compound  system  theory  remark  electromechanical coupling kt² [%]
AlN (wurtzite), Mg content 16.7% and Zr content 16.7% of cation sites  (0001) film, εxx = εyy = -3%, single SQS cell (Al32Mg8Zr8N48)  r²SCAN  the same calculation in r2SCAN+rVV10 missed its lab check  6.7
w-Al0.75Sc0.25N with 2.08% of the anion sites occupied by C and 2.08% by O  zero external stress, random alloy modelled by one Al36Sc12CN46O SQS  r²SCAN+rVV10  this method missed its lab check  17.2
w-Al0.75Sc0.25N with 6.25% Zr and 2.08% compensating vacancies on the cation sublattice  (0001) film, εxx = εyy = -3%, single SQS cell (Al32Sc12Zr3N48)  r²SCAN  the same calculation in r2SCAN+rVV10 missed its lab check  8.8
ZnO (wurtzite), Li content 4.17% and Sc content 4.17% of cation sites  zero external stress, random alloy modelled by one Zn44Li2Sc2O48 SQS  HSE  not checked against measurements  8.5
GaN (wurtzite), Mg content 16.7% and Ti content 16.7% of cation sites  (0001) film, εxx = εyy = 0%, single SQS cell (Ga32Mg8Ti8N48)  r²SCAN+rVV10  not checked against measurements  4.0
boron-doped wurtzite Al0.75Sc0.25N (8.33% of cation sites)  (0001) film, εxx = εyy = -1%, single SQS cell (Al32Sc12B4N48)  GGA-PBEsol  the same calculation in r2SCAN+rVV10 missed its lab check  13.8
B4 AlN with 8.33% P occupancy of the anion site  supercell of Al48P4N44, σij = 0 for all components  DFT-LDA  the same calculation in r2SCAN+rVV10 missed its lab check  7.4
AlN (wurtzite), Mg content 4.17% and Si content 4.17% of cation sites  zero external stress, random alloy modelled by one Al44Mg2Si2N48 SQS  DFT-LDA  the same calculation in r2SCAN+rVV10 missed its lab check  7.9
wurtzite AlN with In on 33.3% of the cation sites  stress-free, one quasi-random Al32In16N48 cell  HSE  the same calculation in r2SCAN+rVV10 missed its lab check  5.2
AlN (wurtzite), Ca content 4.17% and Si content 4.17% of cation sites  zero external stress, random alloy modelled by one Al44Ca2Si2N48 SQS  DFT-LDA  the same calculation in r2SCAN+rVV10 missed its lab check  8.0
wurtzite-type Al0.75Sc0.25N doped with silicon on 2.08% of the cation sites and carbon on 2.08% of the anion sites  zero external stress, random alloy modelled by one Al35Sc12SiCN47 SQS  r²SCAN  the same calculation in r2SCAN+rVV10 missed its lab check  15.7
neodymium-doped wurtzite GaN (4.17% of cation sites)  zero external stress, random alloy modelled by one Ga46Nd2N48 SQS  DFT-LDA  not checked against measurements  2.1
wurtzite AlN with Mg on 25% of the cation sites and Si on 25% of the cation sites  stress-free, one quasi-random Al24Mg12Si12N48 cell  r²SCAN+rVV10  this method missed its lab check  7.2
wurtzite AlN with Ca on 16.7% of the cation sites and Si on 16.7% of the cation sites  (0001) film at -1% biaxial strain, one quasi-random Al32Ca8Si8N48 cell  DFT-LDA  the same calculation in r2SCAN+rVV10 missed its lab check; functionals disagree widely  4.1
GaN (wurtzite), Mg content 4.17% and Nb content 2.08% of cation sites  zero external stress, random alloy modelled by one Ga45Mg2NbN48 SQS  GGA-PBEsol  not checked against measurements  1.8
w-AlN with 12.5% Hf and 4.17% compensating vacancies on the cation sublattice  zero external stress, random alloy modelled by one Al40Hf6N48 SQS  DFT-LDA  the same calculation in r2SCAN+rVV10 missed its lab check  19.3